r²SCAN predicts that Ni3InGa2 intermetallic [P6/mmm] has a bulk modulus of 134 GPa.